Calculated properties

r²SCAN+rVV10 with HSE06 band edges run on MgAl₂O₄(110) (Fd3̄m)/BaZrO₃(110) (Pm3̄m) stack, lattice match 2 finished: valence band lineup (film measured from the substrate) = -0.739 eV, conduction band lineup (film measured from the substrate) = 1.85 eV
r²SCAN+rVV10 with HSE06 band edges run on Ga₂O₃(100) (C2/m)/MgF₂(100) (P4₂/mnm) stack finished: valence band lineup (film measured from the substrate) = 2.40 eV, conduction band lineup (film measured from the substrate) = -3.06 eV
r²SCAN+rVV10 with HSE06 band edges run on Ge(111) (Fd3̄m)/SrAl₄O₇(110) (C2/c) stack finished: valence band lineup (film measured from the substrate) = 3.93 eV, conduction band lineup (film measured from the substrate) = -0.990 eV
r²SCAN+rVV10 with HSE06 band edges run on CaS(100) (Fm3̄m)/InP(110) (F4̄3m) stack finished: valence band lineup (film measured from the substrate) = -1.30 eV, conduction band lineup (film measured from the substrate) = 0.712 eV
r²SCAN+rVV10 with HSE06 band edges run on F-43m ZnS(110) on Pnma Sb2S3(101), fit 2 finished: valence band lineup (film measured from the substrate) = 0.0960 eV, conduction band lineup (film measured from the substrate) = 1.72 eV
r²SCAN+rVV10 with HSE06 band edges run on Cmcm Sr2Ta2O7(010) on I-42d CuAlS2(101) finished: valence band lineup (film measured from the substrate) = -2.35 eV, conduction band lineup (film measured from the substrate) = -1.13 eV
r²SCAN+rVV10 with HSE06 band edges run on GaN(101̄0) (P6₃mc)/AlF₃(011̄2) (R3̄c) stack finished: valence band lineup (film measured from the substrate) = 5.26 eV, conduction band lineup (film measured from the substrate) = -2.29 eV
r²SCAN+rVV10 with HSE06 band edges run on SnO₂(100) (P4₂/mnm)/Ca₃WO₆(010) (P2₁/c) stack, lattice match 2 finished: valence band lineup (film measured from the substrate) = 0.462 eV, conduction band lineup (film measured from the substrate) = -1.30 eV